low-temperature trilithium arsenate, (110) slab by r²SCAN -> surface energy 0.55 J/m²
Co2VO5 (space group No. 15) by r²SCAN+U -> largest altermagnetic splitting 0.34 eV, mean altermagnetic splitting 0.070 eV, lead of the best altermagnetic order over the best other 2.0 meV per magnetic atom